Calculated properties

crystal, symmetry, theory, remark, highest Γ-point phonon frequency [cm-1], measured
cubic TlI (thallium iodide), "Fm-3m, no. 225", PET-MAD-S 1.6 (machine-learned potential), without LO-TO splitting, 53, "TlI (CsCl type, Pm-3m): zone-centre TO phonon = 52 cm⁻¹"